Calculated properties

tetragonal ordered Cs2Se0.5Te0.5 (P4/mmm) by mTASK => electron effective mass m* 0.69 m_0
Ca2SiGeO6 (Pmc21) by MS0 => electron effective mass m* 0.47 m_0
trigonal KScSSe (P3m1) by WC (remark: doubtful) => electron effective mass m* 1.06 m_0
monoclinic YTl2BiSe2S2 (P2/m) by r²SCAN => electron effective mass m* 0.20 m_0
triclinic Mg2BiAsP2 (P1) by SCAN+rVV10 => electron effective mass m* 0.14 m_0
tetragonal B3N2P (I-4m2) by r²SCAN => electron effective mass m* 0.43 m_0
orthorhombic ordered FrBr0.75I0.25 (Cmmm) by GGA-PBEsol => electron effective mass m* 0.32 m_0
tetragonal La2Zr2O5Te2 (I4/mmm) by DFT-LDA => electron effective mass m* 0.76 m_0